Calculated properties

Calculations on the recoil ejection of HfF4 from the surface of rearranged form of fluorinated monoclinic HfO2(-111), with F, then modified (O replaced by 2 F: 4.6 per nm²) (HfF4 with its shared ligands kicked outward normal to the surface, its Hf bonded to 2 surface F atoms and its F atoms making 2 bonds to surface Hf, Hf 1.26 Å under the uppermost atom, 1.31 nm², 0 K, one run at 4.253 eV recoil) with r2SCAN molecular dynamics (remark: may be off, as the trajectory didn't conserve energy well) yield a force pulling the HfF4 back (at 467.03 fs) of 0.10 eV/Å, a force pulling the HfF4 back (at 578.03 fs) of 0.07 eV/Å and a force pulling the HfF4 back (at 695.02 fs) of 0.07 eV/Å.